Computed values

compound & symmetry & theory & calculated min. direct gap (G0W0, incl. SOC) [eV] & lowest direct bandgap relative to the fundamental bandgap (one-shot GW with spin-orbit interaction) [eV] \\
\hline
zinc-blende boron nitride & - & G0W0@r2SCAN & 11.56 & 4.96 \\
B-Nb2O5 & C2/c & G0W0@r2SCAN (with r2SCAN's spin-orbit coupling added) & 4.40 & 0.15 \\
Mg$_3$SSe$_2$ & No. 9 & G0W0@r2SCAN (with r2SCAN's spin-orbit coupling added) & 4.75 & 0.00 \\
CsScTe$_3$Zn & No. 63 & G0W0@r2SCAN (with r2SCAN's spin-orbit coupling added) & 2.04 & 0.00 \\